| compound | space group | functional | result | experiment |
|---|---|---|---|---|
| Pt₆Si | P4/mmm | r2SCAN | theoretical density 18.45 g/cm3; cohesive energy E_c 5.86 eV/atom; electronic DOS g(E_F) 0.75 per eV per atom | - |
| B19′ ZrCu | - | r2SCAN | theoretical density 7.37 g/cm3; ΔE vs. competing phases 30 meV/atom; cohesive energy E_c 4.93 eV/atom; electronic DOS g(E_F) 0.84 per eV per atom | ZrCu (amorphous): density = 7.3 g/cm³ |
| YPd2Be3 | Cmmm | r2SCAN | theoretical density 6.67 g/cm3; ΔE vs. competing phases 15 meV/atom; cohesive energy E_c 4.51 eV/atom; electronic DOS g(E_F) 0.39 per eV per atom | - |
| Zr3NiIr2Bi3 | Imm2 | PBEsol | theoretical density 11.61 g/cm3; electronic DOS g(E_F) 0.49 per eV per atom | - |
| AgAuBr4 | I4/mcm | r²SCAN+rVV10 | theoretical density 6.41 g/cm3; ΔE vs. competing phases 61 meV/atom; cohesive energy E_c 2.38 eV/atom | - |
| lead selenide | Cmcm | r²SCAN+rVV10 | theoretical density 8.36 g/cm3; ΔE vs. competing phases 35 meV/atom; cohesive energy E_c 3.54 eV/atom | PbSe (Fm-3m): cohesive energy = 523 kJ/mol (heats of formation); PbSe (rock salt, Fm-3m): density = 8.26 g/cm³ |
| Na₃BiS₄ | I4̄3m | r2SCAN | theoretical density 3.58 g/cm3; ΔE vs. competing phases 158 meV/atom; cohesive energy E_c 2.95 eV/atom | - |
| SrRuN | P42/mmc | r²SCAN+rVV10 | theoretical density 6.18 g/cm3; ΔE vs. competing phases 166 meV/atom; cohesive energy E_c 4.90 eV/atom; electronic DOS g(E_F) 0.54 per eV per atom | - |
| Cs2Pd2WS4 | C222 | r²SCAN+rVV10 | theoretical density 5.81 g/cm3; cohesive energy E_c 4.39 eV/atom | - |
| ReGa3 | P42/mnm | r2SCAN | theoretical density 8.92 g/cm3; ΔE vs. competing phases 40 meV/atom; cohesive energy E_c 4.11 eV/atom; electronic DOS g(E_F) 0.53 per eV per atom | - |
| fergusonite lanthanum niobate | - | r2SCAN | theoretical density 5.85 g/cm3; cohesive energy E_c 7.05 eV/atom | density = 5.906 g/cm³ (monoclinic, powder, X-ray density, XRD unit cell) |
| SmCuO2 | R-3m | r²SCAN+rVV10 | theoretical density 6.23 g/cm3; ΔE vs. competing phases 67 meV/atom | - |
| gamma-CuBr | F-43m | r2SCAN | theoretical density 5.27 g/cm3; cohesive energy E_c 2.94 eV/atom | density = 5.169 g/cm³ (zincblende, single crystal, 300 K, X-ray density), cohesive energy = 2.9 eV per atom |
| TiAs₂O₅ | Cc | r²SCAN+rVV10 | theoretical density 3.25 g/cm3; cohesive energy E_c 5.14 eV/atom | - |
| AgO | P21/c | r2SCAN | theoretical density 7.60 g/cm3; ΔE vs. competing phases -36 meV/atom; cohesive energy E_c 3.01 eV/atom | density = 7.483 g/cm³ (298 K) |
| rock-salt strontium telluride | Fm3̄m | r²SCAN+rVV10 | theoretical density 4.83 g/cm3; ΔE vs. competing phases -338 meV/atom; cohesive energy E_c 4.26 eV/atom | density = 4.83 g/cm³ (rock-salt), cohesive energy = 165 kcal/mol |
| Pt3Tl2Pb | P6/mmm | r2SCAN | theoretical density 14.92 g/cm3; cohesive energy E_c 4.09 eV/atom; electronic DOS g(E_F) 0.529 per eV per atom | - |
| silver tetraiodozincate | Pmn2₁ | r²SCAN+rVV10 | theoretical density 5.38 g/cm3; ΔE vs. competing phases 7 meV/atom; cohesive energy E_c 2.41 eV/atom | - |
| CsIn(CO₃)₂ | C2/c | r2SCAN | theoretical density 4.28 g/cm3; ΔE vs. competing phases 21 meV/atom; cohesive energy E_c 5.25 eV/atom | - |
| CuGa2Si2As5 | C2 | r2SCAN | theoretical density 4.92 g/cm3; cohesive energy E_c 3.57 eV/atom | - |
| Na₂PtS₂ | C2/m | r²SCAN+rVV10 | theoretical density 5.02 g/cm3; ΔE vs. competing phases -20 meV/atom; cohesive energy E_c 3.92 eV/atom | - |
| BePdF₄ | I4̄ | r2SCAN | theoretical density 4.35 g/cm3; ΔE vs. competing phases 85 meV/atom; cohesive energy E_c 4.27 eV/atom | - |
| ThRuI | P3̄m1 | r2SCAN | theoretical density 7.98 g/cm3; ΔE vs. competing phases 35 meV/atom; cohesive energy E_c 5.37 eV/atom; electronic DOS g(E_F) 0.49 per eV per atom | - |
| LaAuCd | P-62m | r2SCAN | theoretical density 9.83 g/cm3; ΔE vs. competing phases -29 meV/atom; electronic DOS g(E_F) 0.81 per eV per atom | - |
| LuYS₂ | P4/mmm | r2SCAN | theoretical density 6.74 g/cm3; ΔE vs. competing phases 13 meV/atom; cohesive energy E_c 5.74 eV/atom; electronic DOS g(E_F) 0.43 per eV per atom | - |
| hafnium monohydride | P4₂/mmc | PBEsol | theoretical density 12.29 g/cm3; electronic DOS g(E_F) 0.39 per eV per atom | - |
| NaTl₂GaF₆ | R3̄m | r2SCAN | theoretical density 6.61 g/cm3; ΔE vs. competing phases 26 meV/atom; cohesive energy E_c 3.93 eV/atom | - |
| InNbO₂Cl₂ | Amm2 | vdW-DF-cx | theoretical density 4.05 g/cm3; ΔE vs. competing phases 86 meV/atom | - |
| ScCuZn2 | Fm-3m | r2SCAN | theoretical density 6.67 g/cm3; ΔE vs. competing phases 59 meV/atom; cohesive energy E_c 2.99 eV/atom; electronic DOS g(E_F) 0.36 per eV per atom | - |
| Ba₂ZrS₄ | I4/mmm | r2SCAN | theoretical density 4.18 g/cm3; cohesive energy E_c 5.31 eV/atom | - |
| BaPd₂Cd₂ | I4/mmm | r2SCAN | theoretical density 7.94 g/cm3; ΔE vs. competing phases 25 meV/atom; cohesive energy E_c 2.98 eV/atom; electronic DOS g(E_F) 0.34 per eV per atom | - |
| Te2ICl | R3m | vdW-DF-cx | theoretical density 5.37 g/cm3 | - |